CdAt2 (R-3m) was studied in rVV10, where its harmonic mean of the directional hole effective masses equals 0.725 m_e, its arithmetic mean of the Voigt and Reuss shear moduli equals 8.24 GPa, its Young's modulus (Voigt–Reuss–Hill average) equals 21.80 GPa, its C11 equals 38.56 GPa and its C12 equals 16.90 GPa. FeCo4Ni (P6/mmm) was studied in rVV10, where its E_f equals 0.07 eV/atom.